Calculated properties

Q: What does r2SCAN give for cinnabar HgTe (at 0.5 GPa)?
A: The lowest zone-center optical phonon frequency (negative if imaginary) is 20.71 1/cm.

Q: What does MACE-MPA-0 (machine-learned potential) give for TlGaPAs [Pmm2] (+0.75% biaxial strain in the (001) plane)?
A: The lowest zone-center optical phonon frequency (negative if imaginary) is 48.66 1/cm.

Q: What does MACE-MPA-0 (machine-learned potential) give for B2 NiAl (under biaxial strain of +1.5% in the (001) plane)?
A: The lowest zone-center optical phonon frequency (negative if imaginary) is 265.3 1/cm.

Q: What does PBEsol give for cubic perovskite BaTiO3?
A: The lowest zone-center optical phonon frequency (negative if imaginary) is -186.5 1/cm, the mean clamped-ion dielectric constant is 6.727, the directionally averaged long-wavelength refractive index is 2.594 and the signed birefringence (n_ε − n_ω) is 0.000.
When BaTiO3 (Pm-3m) is measured, the refractive index is 2.4 (cubic perovskite, single crystal). When BaTiO3 (P4mm) is measured, the electronic permittivity is 5.4 and the size of the birefringence is 0.07 (single crystal).

Q: What does PET-OMat-S+D3(BJ) (machine-learned potential) give for monoclinic tantalum niobium phosphide (TaNbP2) [Pc] (under biaxial strain of +1% in the (001) plane)?
A: The lowest zone-center optical phonon frequency (negative if imaginary) is 130.5 1/cm.

Task: estimate the PBE result for tetragonal NaNbO3 [P4/mbm] (remark: doubtful).
Answer: lowest zone-center optical phonon frequency (negative if imaginary) -252.3 1/cm

Q: What does MACE-MPA-0 (machine-learned potential) give for rhombohedral scandium indium aluminum nitride (Sc2In2AlN5) [R3m]?
A: The lowest zone-center optical phonon frequency (negative if imaginary) is 84.72 1/cm.

Q: What does PBE give for cubic intermetallic Y3ScHg4 [Im-3m]?
A: The lowest zone-center optical phonon frequency (negative if imaginary) is 18.64 1/cm.

Q: What does PBEsol give for rhombohedral scandium zinc indium oxide (ScZnInO4) [R3m] (under biaxial strain of +2% in the (0001) plane)?
A: The lowest zone-center optical phonon frequency (negative if imaginary) is 80.09 1/cm, the mean clamped-ion dielectric constant is 4.740 and the directionally averaged long-wavelength refractive index is 2.177.

Q: What does MACE-MPA-0+D3(BJ) (machine-learned potential) give for SnPtS4 [P-3m1]?
A: The lowest zone-center optical phonon frequency (negative if imaginary) is 25.44 1/cm.

Q: What does PBEsol give for trigonal InAl2BP4 [P3m1] (+0.75% [0001] uniaxial strain)?
A: The lowest zone-center optical phonon frequency (negative if imaginary) is 50.70 1/cm.

Task: estimate the PET-OMAD-S+D3(BJ) (machine-learned potential) result for InTe [P63/mmc] (-1.2% biaxial strain in the (0001) plane).
Answer: lowest zone-center optical phonon frequency (negative if imaginary) 19.38 1/cm